Calculated properties

1. non-crystalline Ni–Zr–Ta (64 at.% Ni, 20 at.% Zr and 16 at.% Ta): r2SCAN (remark: a learned potential made the glass; the density missed its lab check) Young's modulus 120.311 GPa, mean coordination by solid-angle shells 11.920, mean bond length by solid-angle shells 2.691 Å
2. GeV₂O₄F₂ (Pnma): r2SCAN T_N 69 K, magnon bandwidth 52 meV, lowest spin-wave speed c_min 5.5 km/s
3. hcp Fe: r2SCAN + SOC orbital moment μ_L of Fe for spins parallel to the c axis 0.048 μ_B, orbital moment per Fe atom (M ∥ a) 0.054 μ_B
4. SrIrIn (C2/m): r2SCAN unsigned quadrupole coupling constant (QCC) of Ir 102 MHz, highest-frequency Ir NQR line 51.8 MHz